DFT results

- In4BP4Sb [R3m, rhombohedral], at p = 3 GPa: optPBE-vdW (remark: doubtful) electronic DOS in a window of about ±0.2 eV centered on the Fermi energy 0.127 states/eV per atom
- TiWCoCu [Pmmm, orthorhombic], +1% [001] uniaxial strain: HISS electronic DOS in a window of about ±0.2 eV centered on the Fermi energy 0.567 states/eV per atom, avg. Fermi velocity vF 4.709 10⁵ m/s, E_strained − E_unstrained 0.273 meV/atom, σ (uniaxial, tension positive) 1.264 GPa
- TaPdAl [I4mm, tetragonal]: r2SCAN+D3(BJ) electronic DOS in a window of about ±0.2 eV centered on the Fermi energy 0.319 states/eV per atom, avg. Fermi velocity vF 5.114 10⁵ m/s, orientationally averaged unscreened plasma frequency 4.178 eV, basal-plane Drude plasma energy ħω_p 4.370 eV, ħω_p,c 3.766 eV, product of resistivity and electron mean free path, averaged over directions 16.14 10⁻¹⁶ Ω m²
- TiRu3B [Pm-3m, cubic]: hybrid DFT (HSE06) electronic DOS in a window of about ±0.2 eV centered on the Fermi energy 0.261 states/eV per atom
- Ti3SSe3Te2 [P3m1, trigonal]: DFT (r2SCAN) electronic DOS in a window of about ±0.2 eV centered on the Fermi energy 0.329 states/eV per atom
- Mg4AuCu3 [P4/mmm, tetragonal]: r2SCAN+SOC electronic DOS in a window of about ±0.2 eV centered on the Fermi energy 0.278 states/eV per atom
- LiMgPdSn-type MnCoNiAl: hybrid DFT (HSE06) electronic DOS in a window of about ±0.2 eV centered on the Fermi energy 0.246 states/eV per atom, near-EF spin polarization 12.86 %, polycrystalline shear modulus in the Voigt-Reuss-Hill approximation 95.95 GPa, Young's modulus (Voigt–Reuss–Hill average) 232.7 GPa, second-order elastic constant C11 220.1 GPa, second-order elastic constant C12 92.51 GPa
- NbTiGe2 [P2/m, monoclinic]: DFT (r2SCAN) electronic DOS in a window of about ±0.2 eV centered on the Fermi energy 0.491 states/eV per atom, avg. Fermi velocity vF 4.706 10⁵ m/s, orientationally averaged unscreened plasma frequency 4.880 eV, product of resistivity and electron mean free path, averaged over directions 12.76 10⁻¹⁶ Ω m²
- Hf3TaC4 [I4/mmm, tetragonal]: DFT (r2SCAN) electronic DOS in a window of about ±0.2 eV centered on the Fermi energy 0.177 states/eV per atom
- Au2Cu3In [P-6m2, hexagonal], lattice fixed to that of Au2Ag3In: DFT (r2SCAN) (remark: doubtful: a control may not isolate what it is meant to, or may not be quite as described) electronic DOS in a window of about ±0.2 eV centered on the Fermi energy 0.302 states/eV per atom, orientationally averaged unscreened plasma frequency 7.200 eV, basal-plane Drude plasma energy ħω_p 7.713 eV, ħω_p,c 6.044 eV, product of resistivity and electron mean free path, averaged over directions 10.47 10⁻¹⁶ Ω m², product of resistivity and electron mean free path in the ab plane 9.046 10⁻¹⁶ Ω m²
- TiWAl [I4mm, tetragonal]: AM05 electronic DOS in a window of about ±0.2 eV centered on the Fermi energy 1.037 states/eV per atom, avg. Fermi velocity vF 2.335 10⁵ m/s
- HfTiCu [I4mm], +1.5% uniaxial strain along [100]: DFT (PBEsol) electronic DOS in a window of about ±0.2 eV centered on the Fermi energy 0.620 states/eV per atom, avg. Fermi velocity vF 3.306 10⁵ m/s, E_strained − E_unstrained 1.527 meV/atom, σ (uniaxial, tension positive) 2.020 GPa
- A15 W, +1% [110] uniaxial strain: hybrid DFT (HSE06) electronic DOS in a window of about ±0.2 eV centered on the Fermi energy 0.261 states/eV per atom, E_strained − E_unstrained 1.569 meV/atom, σ (uniaxial, tension positive) 3.203 GPa
- Ti4As5 [I4/m, tetragonal]: DFT (r2SCAN) electronic DOS in a window of about ±0.2 eV centered on the Fermi energy 0.385 states/eV per atom
- CuZn6 [Fm-3m, cubic]: vdW-DF-cx electronic DOS in a window of about ±0.2 eV centered on the Fermi energy 0.298 states/eV per atom
- LiBaTlSb2 [I-4m2]: DFT (PBEsol) electronic DOS in a window of about ±0.2 eV centered on the Fermi energy 0.200 states/eV per atom, polycrystalline shear modulus in the Voigt-Reuss-Hill approximation 10.34 GPa, Young's modulus (Voigt–Reuss–Hill average) 28.26 GPa, second-order elastic constant C11 53.30 GPa, second-order elastic constant C12 16.46 GPa, second-order elastic constant C13 29.72 GPa